First-principles data

When monoclinic monocalcium aluminate (CaAl2O4) in P21/m is calculated with r²SCAN+rVV10, the density is 3.66 g/cm3, the decomposition energy (negative if stable) is -16 meV/atom and the cohesive energy is 6.40 eV per atom. Experiment gives CaAl2O4 (P21/c) a density of 2.98 g/cm³ (printed as relative density).
We ran B3LYP on triclinic Ag16 Al7 B8 N1 S31 Si1 in P1 (treated as non-magnetic) and found that its density is 4.11 g/cm3.
We ran r²SCAN+rVV10 on beta-NaFeO2-type magnesium tin nitride and found that its density is 5.13 g/cm3, its decomposition energy (negative if stable) is -141 meV/atom and its cohesive energy is 4.28 eV per atom.
We ran r²SCAN on orthorhombic Ag4 Y3 Zn4 in Immm and found that its density is 7.18 g/cm3, its decomposition energy (negative if stable) is 64 meV/atom, its cohesive energy is 3.00 eV per atom and its Fermi-level density of states is 0.61 per eV per atom.
We ran r²SCAN+rVV10 on HfPd5 in Cmmm and found that its density is 12.81 g/cm3, its decomposition energy (negative if stable) is -15 meV/atom, its cohesive energy is 5.47 eV per atom and its Fermi-level density of states is 0.30 per eV per atom.
When orthorhombic Mg1 Pd2 in Pnma is calculated with r²SCAN, the density is 8.59 g/cm3, the decomposition energy (negative if stable) is -12 meV/atom, the cohesive energy is 3.89 eV per atom and the Fermi-level density of states is 0.20 per eV per atom.
When tetragonal Nb1 Sb1 Zr1 in I4/mmm is calculated with GGA-PBEsol, the density is 8.23 g/cm3, the decomposition energy (negative if stable) is 18 meV/atom and the Fermi-level density of states is 0.59 per eV per atom.
When tetragonal Pd2 Ru1 Ta1 in I4/mmm is calculated with r²SCAN, the density is 13.71 g/cm3, the decomposition energy (negative if stable) is 124 meV/atom, the cohesive energy is 5.90 eV per atom and the Fermi-level density of states is 0.63 per eV per atom.
We ran r²SCAN on Hf2Au in I4/mmm and found that its density is 15.19 g/cm3, its decomposition energy (negative if stable) is -66 meV/atom, its cohesive energy is 5.88 eV per atom and its Fermi-level density of states is 0.28 per eV per atom.
We ran r²SCAN+rVV10 on 2H-vanadium disulfide and found that its density is 3.59 g/cm3, its decomposition energy (negative if stable) is 14 meV/atom and its cohesive energy is 4.75 eV per atom.
When orthorhombic Cd2 Hg3 in Fdd2 is calculated with r²SCAN+rVV10, the density is 11.46 g/cm3, the decomposition energy (negative if stable) is 22 meV/atom, the cohesive energy is 0.96 eV per atom and the Fermi-level density of states is 0.32 per eV per atom.
We ran r²SCAN on rhombohedral F48 Ir7 Mg8 Sc1 in R-3 and found that its density is 5.14 g/cm3, its decomposition energy (negative if stable) is 7 meV/atom, its cohesive energy is 4.35 eV per atom and its Fermi-level density of states is 0.33 per eV per atom.
We ran r²SCAN on monoclinic C3 Nb1 Ti5 in C2/m and found that its density is 5.05 g/cm3, its decomposition energy (negative if stable) is 49 meV/atom, its cohesive energy is 6.56 eV per atom and its Fermi-level density of states is 0.53 per eV per atom.
We ran r²SCAN on orthorhombic Cu2 Hg1 Se2 Sn1 Te2 in Fmm2 and found that its density is 6.51 g/cm3, its decomposition energy (negative if stable) is 32 meV/atom and its cohesive energy is 2.88 eV per atom.
We ran r²SCAN on cubic Ga1 Ti6 Zn1 in Pm-3 and found that its density is 5.47 g/cm3, its decomposition energy (negative if stable) is 6 meV/atom, its cohesive energy is 4.29 eV per atom and its Fermi-level density of states is 0.51 per eV per atom.
We ran r²SCAN+rVV10 on rhombohedral Rb1 Se2 Y1 in R-3m and found that its density is 4.58 g/cm3 and its cohesive energy is 4.69 eV per atom.
We ran r²SCAN on cubic titanium orthosilicate (TiSiO4) in F-43m and found that its density is 1.89 g/cm3, its decomposition energy (negative if stable) is 85 meV/atom and its cohesive energy is 6.54 eV per atom.
When monoclinic N3 Ta1 Ti1 in P21/c is calculated with HSE, the density is 9.47 g/cm3 and the decomposition energy (negative if stable) is 195 meV/atom.
When hexagonal Cu1 La1 Mg4 in P-62m is calculated with r²SCAN, the density is 3.57 g/cm3, the decomposition energy (negative if stable) is 11 meV/atom, the cohesive energy is 2.57 eV per atom and the Fermi-level density of states is 0.64 per eV per atom.
We ran r²SCAN+rVV10 on CuNiS2 in Cmc21 and found that its density is 4.80 g/cm3, its decomposition energy (negative if stable) is 33 meV/atom, its cohesive energy is 4.17 eV per atom and its Fermi-level density of states is 0.16 per eV per atom.
We ran r²SCAN on GaAl4Sb5 in Imm2 and found that its density is 4.45 g/cm3, its decomposition energy (negative if stable) is 2 meV/atom and its cohesive energy is 3.25 eV per atom.
When orthorhombic La9 Ni5 O19 in Pmma is calculated with r²SCAN, the density is 7.08 g/cm3, the decomposition energy (negative if stable) is 2 meV/atom, the cohesive energy is 6.31 eV per atom and the Fermi-level density of states is 0.10 per eV per atom.
We ran r²SCAN on orthorhombic Ag1 In1 Te3 Zn1 in C2221 and found that its density is 5.78 g/cm3, its decomposition energy (negative if stable) is 11 meV/atom and its cohesive energy is 2.69 eV per atom.
When tetragonal Ga1 In1 Rh2 in P4/mmm is calculated with GGA-PBEsol, the density is 10.94 g/cm3, the decomposition energy (negative if stable) is 6 meV/atom and the Fermi-level density of states is 0.31 per eV per atom.
When rhombohedral F6 Ga1 Gd1 in R-3 is calculated with r²SCAN, the density is 4.67 g/cm3, the decomposition energy (negative if stable) is 56 meV/atom and the cohesive energy is 5.12 eV per atom.
We ran r²SCAN on tetragonal Fe1 Mo4 Ta5 in P4/mmm and found that its density is 13.75 g/cm3, its decomposition energy (negative if stable) is 19 meV/atom, its cohesive energy is 6.86 eV per atom and its Fermi-level density of states is 0.54 per eV per atom.
We ran r²SCAN on SrCo2Ga3 in Cmcm and found that its density is 6.69 g/cm3, its decomposition energy (negative if stable) is 31 meV/atom, its cohesive energy is 3.63 eV per atom and its Fermi-level density of states is 0.52 per eV per atom.
We ran r²SCAN+rVV10 on monoclinic Bi4 In1 S7 in Cm and found that its density is 6.58 g/cm3, its decomposition energy (negative if stable) is 76 meV/atom, its cohesive energy is 3.30 eV per atom and its Fermi-level density of states is 0.38 per eV per atom.
When famatinite-type Cu3AsSe4 is calculated with r²SCAN, the density is 5.64 g/cm3, the decomposition energy (negative if stable) is -9 meV/atom, the cohesive energy is 3.28 eV per atom and the Fermi-level density of states is 0.25 per eV per atom. In the lab, it shows a density of 5.61 g/cm³.
We ran r²SCAN on orthorhombic Ga2 Pd1 Zr1 in Pnma and found that its density is 8.40 g/cm3, its decomposition energy (negative if stable) is -20 meV/atom, its cohesive energy is 4.59 eV per atom and its Fermi-level density of states is 0.14 per eV per atom.
We ran r²SCAN+rVV10 on maslovite (BiPtTe) and found that its density is 11.80 g/cm3, its decomposition energy (negative if stable) is -14 meV/atom, its cohesive energy is 4.09 eV per atom and its Fermi-level density of states is 0.46 per eV per atom. Measurements on BiPtTe (maslovite, Pa-3) find a density of 11.81 g/cm³ (calculated from X-ray cell).
When tetragonal Al1 La2 Sb4 in P-4m2 is calculated with r²SCAN+rVV10, the density is 6.40 g/cm3, the decomposition energy (negative if stable) is 31 meV/atom, the cohesive energy is 4.26 eV per atom and the Fermi-level density of states is 0.26 per eV per atom.